Computed values

[r²SCAN+rVV10] bare Si0.5Ge0.5(100) slab with surface dimers buckled in a p(2 × 2) pattern, surface Si atom (bonded to 2 Si and Ge, and to Cl of the adsorbate; 0.7 Å below the adsorbate-free surface's top heavy atom) beside reacted AlMe2Cl (split into CH3AlCl (on Ge and Si) and CH3 (on Si)), θ = 0.82 nm⁻² (remark: one random arrangement of the alloy; other products may be lower): internuclear distance of the silicon-silicon bond = 2.36 Å, interatomic distance between bonded Si and Ge atoms = 2.49 Å, Si–Cl bond length to the adsorbate = 2.44 Å